HSE12s predicts that SrIrZn₂ [R3m] (-1.5% biaxial strain in the (0001) plane) has an electronic density of states near the Fermi level (within about 0.2 eV) of 0.323 states/eV per atom, an average electron speed at the Fermi level of 5.387 10⁵ m/s, a strain energy of 6.891 meV atom⁻¹ and an average of the two in-plane principal stresses (tension taken as positive) of -3.278 GPa.
rVV10 gives MgCu4Tl [F-43m] an electronic density of states near the Fermi level (within about 0.2 eV) of 0.452 states/eV per atom.
r²SCAN gives TaVN₂ [Pmm2] an electronic density of states near the Fermi level (within about 0.2 eV) of 0.070 states/eV per atom.
HSE predicts that MgScAuPt [P4mm] has an electronic density of states near the Fermi level (within about 0.2 eV) of 0.352 states/eV per atom and an average electron speed at the Fermi level of 8.264 10⁵ m/s.
r²SCAN+rVV10 gives La₃CoSn [Pm-3m] an electronic density of states near the Fermi level (within about 0.2 eV) of 0.677 states/eV per atom.
rev-vdW-DF2 predicts that Ni4AuSn3 [P4/mmm] has an electronic density of states near the Fermi level (within about 0.2 eV) of 0.439 states/eV per atom.
HSEsol+SOC predicts that Nb2PtAu [P4/mmm] (remark: doubtful) has an electronic density of states near the Fermi level (within about 0.2 eV) of 0.404 states/eV per atom and an average electron speed at the Fermi level of 5.386 10⁵ m/s.
GGA-PBEsol gives InGa₂Zn [P4/mmm] an electronic density of states near the Fermi level (within about 0.2 eV) of 0.398 states/eV per atom, a single-crystal elastic constant C11 of 59.61 GPa, a single-crystal elastic constant C12 of 48.39 GPa, a single-crystal elastic constant C13 of 59.06 GPa, a single-crystal elastic constant C33 of 50.83 GPa and a single-crystal elastic constant C44 of 11.70 GPa.
GGA-PBEsol gives IrPd₃Cu₄ [P4/mmm] (on the lattice of IrPd3Zn4) an electronic density of states near the Fermi level (within about 0.2 eV) of 1.260 states/eV per atom.
r²SCAN gives Ti₆InGe [P-6m2] an electronic density of states near the Fermi level (within about 0.2 eV) of 0.738 states/eV per atom.
AM05 predicts that L12 trinickel silicide (-1% uniaxial strain along [110]) has an electronic density of states near the Fermi level (within about 0.2 eV) of 0.553 states/eV per atom and an average electron speed at the Fermi level of 1.507 10⁵ m/s.
r²SCAN predicts that V₂GeO [R3m] has an electronic density of states near the Fermi level (within about 0.2 eV) of 0.930 states/eV per atom and an average electron speed at the Fermi level of 1.729 10⁵ m/s.
r²SCAN predicts that ScLaPt₂Al₂ [P-3m1] (at 12 GPa) has an electronic density of states near the Fermi level (within about 0.2 eV) of 0.531 states/eV per atom.
optB86b-vdW gives HgAuBi2As2 [Pm] (remark: doubtful) an electronic density of states near the Fermi level (within about 0.2 eV) of 0.370 states/eV per atom.
rev-vdW-DF2 gives Pd₃Rh [Pm-3m] an electronic density of states near the Fermi level (within about 0.2 eV) of 1.877 states/eV per atom.
DFT-LDA predicts that HfPtNi₂ [P4/mmm] (on the lattice of HfPtPd2) has an electronic density of states near the Fermi level (within about 0.2 eV) of 0.428 states/eV per atom, an average electron speed at the Fermi level of 2.083 10⁵ m/s and a maximum local spin moment of 0.000 μB.
r²SCAN predicts that Sc₂S [I4/mmm] has an electronic density of states near the Fermi level (within about 0.2 eV) of 0.685 states/eV per atom.
PBEsol+U+SOC gives SrLaPt₂Ge₆ [Amm2] an electronic density of states near the Fermi level (within about 0.2 eV) of 0.314 states/eV per atom.
PBEsol+D3(BJ) predicts that ZnCP2 [R-3m] has an electronic density of states near the Fermi level (within about 0.2 eV) of 0.395 states/eV per atom and an average electron speed at the Fermi level of 7.284 10⁵ m/s.
SCAN predicts that 1T-niobium(IV) telluride [P-3m1] (-1% uniaxial strain along [1-100]) has an electronic density of states near the Fermi level (within about 0.2 eV) of 0.632 states/eV per atom and an average electron speed at the Fermi level of 4.590 10⁵ m/s.
r²SCAN+SOC predicts that LaPdZn₂Si [I4mm] has an electronic density of states near the Fermi level (within about 0.2 eV) of 0.373 states/eV per atom.
OFR2 predicts that SrPb2Bi [P4/mmm] (+0.8% biaxial strain in the (110) plane) (remark: doubtful) has an electronic density of states near the Fermi level (within about 0.2 eV) of 0.575 states/eV per atom.
optB86b-vdW predicts that MnP-type platinum monosilicide (-1.5% biaxial strain in the (100) plane) has an electronic density of states near the Fermi level (within about 0.2 eV) of 0.237 states/eV per atom.
r²SCAN+SOC predicts that VMoC₂ [R3m] (on the lattice of TiMoC2) has an electronic density of states near the Fermi level (within about 0.2 eV) of 0.532 states/eV per atom and an average electron speed at the Fermi level of 3.474 10⁵ m/s.